| formula | space group | theory | result | measured |
|---|---|---|---|---|
| Hf3N4 | Pbam | DFT (r2SCAN) | computed bandgap 0.62 eV | Hf3N4 (cubic Th3P4 type, I-43d): band gap = 1.8 eV (nearly direct; spectroscopy combined with theory, soft X-ray spectroscopy) |
| CdPbTeO6 | P312 | DFT (r2SCAN) | formation energy per atom -1.10 eV per atom | - |